Q: What does BEEF-vdW give for Li7Mg4Rh11Ga22 (C2/m, #12)?
A: The average volume per atom is 14.9 Å^3/atom.

Task: estimate the DFT (r2SCAN) result for Lu2TeO6 (P321, #150).
Answer: average volume per atom 13.1 Å^3/atom

Q: What does r2SCAN+rVV10 give for CsSmS2 (R-3m, #166)?
A: The average volume per atom is 30.0 Å^3/atom.

Task: estimate the DFT (r2SCAN) result for cubic CsCaCl3.
Answer: average volume per atom 31.6 Å^3/atom